Task: estimate the r2SCAN+U result for Fe2MgO5 (Cmcm, no. 63).
Answer: CBM effective mass 2.00 m_e

Q: What does r2SCAN+rVV10 give for ZrSm2Cs2S6 (C2/m, no. 12)?
A: The CBM effective mass is 0.72 m_e.

Task: estimate the DFT (r2SCAN) result for InNaP2S7 (C2, no. 5).
Answer: CBM effective mass 1.70 m_e

Q: What does r2SCAN+rVV10 give for C20H19F (P-1, no. 2)?
A: The CBM effective mass is 2.20 m_e.

Q: What does r2SCAN+rVV10 give for CaCs3Ge2Cl9 (P-3m1, no. 164)?
A: The CBM effective mass is 0.70 m_e.

Task: estimate the DFT (r2SCAN) result for V2SrRa2O8 (R3m, no. 160).
Answer: CBM effective mass 3.00 m_e

Task: estimate the r2SCAN+rVV10 result for GeSe (I4/m).
Answer: CBM effective mass 0.32 m_e

Q: What does r2SCAN+rVV10 give for PaBiBa2S6 (C2/m, no. 12)?
A: The CBM effective mass is 8.60 m_e.

Task: estimate the r2SCAN+rVV10 result for C10H16CdN2O4S4 (P-1, no. 2).
Answer: CBM effective mass 5.60 m_e

Q: What does r2SCAN+U+rVV10 give for Mn3CaCs4Cl12 (Im-3m, no. 229)?
A: The CBM effective mass is 2.40 m_e.

Task: estimate the DFT (r2SCAN) result for SrK6O4 (P63mc, no. 186).
Answer: CBM effective mass 0.55 m_e

Q: What does r2SCAN+rVV10 give for Sn3K2Br8 (C2/m, no. 12)?
A: The CBM effective mass is 0.56 m_e.

Q: What does r2SCAN+rVV10 give for C2H14N2O16P4Sc2 (P2/c, no. 13)?
A: The CBM effective mass is 15.00 m_e.

Task: estimate the DFT (r2SCAN) result for Zr5Ti7O24 (Pc).
Answer: CBM effective mass 12.00 m_e

Q: What does DFT (r2SCAN) give for La3O4At (P4/mmm, no. 123)?
A: The CBM effective mass is 1.30 m_e.

Q: What does DFT (r2SCAN) give for PaEuO4 (R-3m, no. 166)?
A: The CBM effective mass is 8.70 m_e.

Q: What does DFT (r2SCAN) give for InPbLiO4 (Imma, no. 74)?
A: The CBM effective mass is 0.35 m_e.

Q: What does r2SCAN+rVV10 give for BaSI (C2/m)?
A: The CBM effective mass is 0.78 m_e.

Q: What does r2SCAN+rVV10 give for NpAg2Cs3Br9 (P-3m1, no. 164)?
A: The CBM effective mass is 7.00 m_e.

Task: estimate the DFT (r2SCAN) result for V2S3 (P21/m, no. 11).
Answer: CBM effective mass 4.40 m_e

Task: estimate the DFT (r2SCAN) result for AlCa2F7 (Pnma, no. 62).
Answer: CBM effective mass 0.62 m_e

Task: estimate the r2SCAN+rVV10 result for Ba3GeP4 (Pnma, no. 62).
Answer: CBM effective mass 0.60 m_e

Task: estimate the DFT (r2SCAN) result for K4CrO10N2 (P21/c, no. 14).
Answer: CBM effective mass 42.00 m_e

Task: estimate the DFT (r2SCAN) result for ScK2F5 (C2/m, no. 12).
Answer: CBM effective mass 5.70 m_e